Simulation summary

Cu2AuZn3 (space group Cmmm) was studied in DFT-r2SCAN, where its imaginary dielectric function ε2 (interband only) at 0.5 eV equals 76, its imaginary dielectric function ε2 (interband only) at 0.75 eV equals 22, its imaginary dielectric function ε2 (interband only) at 1 eV equals 8.3, its imaginary dielectric function ε2 (interband only) at 1.25 eV equals 4.3, its imaginary dielectric function ε2 (interband only) at 1.5 eV equals 4.1 and its imaginary dielectric function ε2 (interband only) at 2 eV equals 9.0.
ZnGa4Al (space group No. 15) was studied in DFT-r2SCAN, where its imaginary dielectric function ε2 (interband only) at 3 eV equals 7.9 and its imaginary dielectric function ε2 (interband only) at 5 eV equals 1.7.
Sc2CoZn (space group No. 225) was studied in DFT-r2SCAN, where its imaginary dielectric function ε2 (interband only) at 3 eV equals 11 and its imaginary dielectric function ε2 (interband only) at 5 eV equals 7.0.
Within DFT-r2SCAN, LaAuGa3 (space group Cmcm) is found to have an imaginary dielectric function ε2 (interband only) at 3 eV of 18 and an imaginary dielectric function ε2 (interband only) at 5 eV of 6.7.
Within DFT-r2SCAN, CaYAg3 (space group No. 63) is found to have an imaginary dielectric function ε2 (interband only) at 0.5 eV of 76, an imaginary dielectric function ε2 (interband only) at 0.75 eV of 54, an imaginary dielectric function ε2 (interband only) at 1 eV of 35, an imaginary dielectric function ε2 (interband only) at 1.25 eV of 23, an imaginary dielectric function ε2 (interband only) at 1.5 eV of 16 and an imaginary dielectric function ε2 (interband only) at 2 eV of 7.9.
Ge3Se2S (space group No. 12) was studied in DFT-r2SCAN, where its imaginary dielectric function ε2 (interband only) at 3 eV equals 21 and its imaginary dielectric function ε2 (interband only) at 5 eV equals 4.1.
TaSiSe (space group No. 129) was studied in r²SCAN+rVV10, where its imaginary dielectric function ε2 (interband only) at 0.5 eV equals 20, its imaginary dielectric function ε2 (interband only) at 0.75 eV equals 16, its imaginary dielectric function ε2 (interband only) at 1 eV equals 9.4, its imaginary dielectric function ε2 (interband only) at 1.25 eV equals 7.4, its imaginary dielectric function ε2 (interband only) at 1.5 eV equals 9.7 and its imaginary dielectric function ε2 (interband only) at 2 eV equals 11.
Within DFT-r2SCAN, RuCu3Zn4 (space group No. 123) is found to have an imaginary dielectric function ε2 (interband only) at 0.5 eV of 61, an imaginary dielectric function ε2 (interband only) at 0.75 eV of 57, an imaginary dielectric function ε2 (interband only) at 1 eV of 49, an imaginary dielectric function ε2 (interband only) at 1.25 eV of 27, an imaginary dielectric function ε2 (interband only) at 1.5 eV of 19 and an imaginary dielectric function ε2 (interband only) at 2 eV of 22.
Within DFT-r2SCAN, SrSn2Ge2 (space group No. 164) is found to have an imaginary dielectric function ε2 (interband only) at 0.5 eV of 0.39, an imaginary dielectric function ε2 (interband only) at 0.75 eV of 2.5, an imaginary dielectric function ε2 (interband only) at 1 eV of 10, an imaginary dielectric function ε2 (interband only) at 1.25 eV of 19, an imaginary dielectric function ε2 (interband only) at 1.5 eV of 25 and an imaginary dielectric function ε2 (interband only) at 2 eV of 29.
ScNiCu2 (space group I-4m2) was studied in DFT-r2SCAN, where its imaginary dielectric function ε2 (interband only) at 0.5 eV equals 12, its imaginary dielectric function ε2 (interband only) at 0.75 eV equals 14, its imaginary dielectric function ε2 (interband only) at 1 eV equals 21, its imaginary dielectric function ε2 (interband only) at 1.25 eV equals 28, its imaginary dielectric function ε2 (interband only) at 1.5 eV equals 24 and its imaginary dielectric function ε2 (interband only) at 2 eV equals 24.
Within DFT-r2SCAN, La2PdSi3 (space group Fmmm) is found to have an imaginary dielectric function ε2 (interband only) at 0.5 eV of 23, an imaginary dielectric function ε2 (interband only) at 0.75 eV of 25, an imaginary dielectric function ε2 (interband only) at 1 eV of 18, an imaginary dielectric function ε2 (interband only) at 1.25 eV of 16, an imaginary dielectric function ε2 (interband only) at 1.5 eV of 19 and an imaginary dielectric function ε2 (interband only) at 2 eV of 18.
Ag5InGa2 (space group No. 71) was studied in DFT-r2SCAN, where its imaginary dielectric function ε2 (interband only) at 0.5 eV equals 116, its imaginary dielectric function ε2 (interband only) at 0.75 eV equals 69, its imaginary dielectric function ε2 (interband only) at 1 eV equals 48, its imaginary dielectric function ε2 (interband only) at 1.25 eV equals 44, its imaginary dielectric function ε2 (interband only) at 1.5 eV equals 28 and its imaginary dielectric function ε2 (interband only) at 2 eV equals 15.
Within r²SCAN+rVV10, Sb3Te (space group No. 63) is found to have an imaginary dielectric function ε2 (interband only) at 3 eV of 5.2 and an imaginary dielectric function ε2 (interband only) at 5 eV of 1.8.
PdPt9Ga2 (space group No. 123) was studied in DFT-r2SCAN, where its imaginary dielectric function ε2 (interband only) at 3 eV equals 13 and its imaginary dielectric function ε2 (interband only) at 5 eV equals 5.9.
Within DFT-r2SCAN, LaMgSi (space group No. 12) is found to have an imaginary dielectric function ε2 (interband only) at 0.5 eV of 39, an imaginary dielectric function ε2 (interband only) at 0.75 eV of 30, an imaginary dielectric function ε2 (interband only) at 1 eV of 25, an imaginary dielectric function ε2 (interband only) at 1.25 eV of 24, an imaginary dielectric function ε2 (interband only) at 1.5 eV of 21 and an imaginary dielectric function ε2 (interband only) at 2 eV of 20.
Within DFT-r2SCAN, Sc4SbTe2Se (space group No. 10) is found to have an imaginary dielectric function ε2 (interband only) at 0.5 eV of 23, an imaginary dielectric function ε2 (interband only) at 0.75 eV of 18, an imaginary dielectric function ε2 (interband only) at 1 eV of 15, an imaginary dielectric function ε2 (interband only) at 1.25 eV of 11, an imaginary dielectric function ε2 (interband only) at 1.5 eV of 8.6 and an imaginary dielectric function ε2 (interband only) at 2 eV of 7.0.
Within DFT-r2SCAN, HfTiPt6 (space group P4/mmm) is found to have an imaginary dielectric function ε2 (interband only) at 0.5 eV of 22, an imaginary dielectric function ε2 (interband only) at 0.75 eV of 18, an imaginary dielectric function ε2 (interband only) at 1 eV of 27, an imaginary dielectric function ε2 (interband only) at 1.25 eV of 30, an imaginary dielectric function ε2 (interband only) at 1.5 eV of 25 and an imaginary dielectric function ε2 (interband only) at 2 eV of 38.
gamma-Co2Zn11 was studied in DFT-r2SCAN, where its imaginary dielectric function ε2 (interband only) at 3 eV equals 26 and its imaginary dielectric function ε2 (interband only) at 5 eV equals 5.8.
Within DFT-r2SCAN, NaRh6Si4 (space group No. 187) is found to have an imaginary dielectric function ε2 (interband only) at 3 eV of 12 and an imaginary dielectric function ε2 (interband only) at 5 eV of 8.1.
ScTa2Al4 (space group I4/mmm) was studied in DFT-r2SCAN, where its imaginary dielectric function ε2 (interband only) at 3 eV equals 14 and its imaginary dielectric function ε2 (interband only) at 5 eV equals 11.
Within DFT-r2SCAN, ScHfPTe (space group No. 160) is found to have an imaginary dielectric function ε2 (interband only) at 0.5 eV of 75, an imaginary dielectric function ε2 (interband only) at 0.75 eV of 38, an imaginary dielectric function ε2 (interband only) at 1 eV of 27, an imaginary dielectric function ε2 (interband only) at 1.25 eV of 21, an imaginary dielectric function ε2 (interband only) at 1.5 eV of 17 and an imaginary dielectric function ε2 (interband only) at 2 eV of 11.
Within DFT-r2SCAN, Sc3NiRh (space group No. 11) is found to have an imaginary dielectric function ε2 (interband only) at 3 eV of 13 and an imaginary dielectric function ε2 (interband only) at 5 eV of 6.8.
TiTa2Mn3 (space group No. 123) was studied in DFT-r2SCAN, where its imaginary dielectric function ε2 (interband only) at 3 eV equals 30 and its imaginary dielectric function ε2 (interband only) at 5 eV equals 17.
Within DFT-r2SCAN, ZrTa3C4 (space group No. 221) is found to have an imaginary dielectric function ε2 (interband only) at 0.5 eV of 28, an imaginary dielectric function ε2 (interband only) at 0.75 eV of 11, an imaginary dielectric function ε2 (interband only) at 1 eV of 8.7, an imaginary dielectric function ε2 (interband only) at 1.25 eV of 10, an imaginary dielectric function ε2 (interband only) at 1.5 eV of 8.7 and an imaginary dielectric function ε2 (interband only) at 2 eV of 5.8.
PtCu2Zn8 (space group Imm2) was studied in DFT-r2SCAN, where its imaginary dielectric function ε2 (interband only) at 3 eV equals 14 and its imaginary dielectric function ε2 (interband only) at 5 eV equals 4.6.
La12Ni6Sn (space group No. 204) was studied in DFT-r2SCAN, where its imaginary dielectric function ε2 (interband only) at 0.5 eV equals 74, its imaginary dielectric function ε2 (interband only) at 0.75 eV equals 56, its imaginary dielectric function ε2 (interband only) at 1 eV equals 47, its imaginary dielectric function ε2 (interband only) at 1.25 eV equals 35, its imaginary dielectric function ε2 (interband only) at 1.5 eV equals 25 and its imaginary dielectric function ε2 (interband only) at 2 eV equals 17.
Zr6ZnIn (space group No. 123) was studied in DFT-r2SCAN, where its imaginary dielectric function ε2 (interband only) at 0.5 eV equals 67, its imaginary dielectric function ε2 (interband only) at 0.75 eV equals 63, its imaginary dielectric function ε2 (interband only) at 1 eV equals 52, its imaginary dielectric function ε2 (interband only) at 1.25 eV equals 44, its imaginary dielectric function ε2 (interband only) at 1.5 eV equals 34 and its imaginary dielectric function ε2 (interband only) at 2 eV equals 23.
Within DFT-r2SCAN, Cr3AlC (space group Pm-3m) is found to have an imaginary dielectric function ε2 (interband only) at 3 eV of 15 and an imaginary dielectric function ε2 (interband only) at 5 eV of 9.2.
Nb6VPt (space group No. 200) was studied in DFT-r2SCAN, where its imaginary dielectric function ε2 (interband only) at 0.5 eV equals 111, its imaginary dielectric function ε2 (interband only) at 0.75 eV equals 70, its imaginary dielectric function ε2 (interband only) at 1 eV equals 73, its imaginary dielectric function ε2 (interband only) at 1.25 eV equals 57, its imaginary dielectric function ε2 (interband only) at 1.5 eV equals 43 and its imaginary dielectric function ε2 (interband only) at 2 eV equals 35.
Within DFT-r2SCAN, RbNa6Hg4 (space group No. 187) is found to have an imaginary dielectric function ε2 (interband only) at 3 eV of 1.8 and an imaginary dielectric function ε2 (interband only) at 5 eV of 2.1.
HfMnZn4 (space group No. 216) was studied in DFT-r2SCAN, where its imaginary dielectric function ε2 (interband only) at 0.5 eV equals 99, its imaginary dielectric function ε2 (interband only) at 0.75 eV equals 77, its imaginary dielectric function ε2 (interband only) at 1 eV equals 50, its imaginary dielectric function ε2 (interband only) at 1.25 eV equals 33, its imaginary dielectric function ε2 (interband only) at 1.5 eV equals 28 and its imaginary dielectric function ε2 (interband only) at 2 eV equals 19.
ordered Sr0.5Ca0.5Bi (space group No. 123) was studied in r²SCAN+rVV10, where its imaginary dielectric function ε2 (interband only) at 3 eV equals 7.4 and its imaginary dielectric function ε2 (interband only) at 5 eV equals 7.0.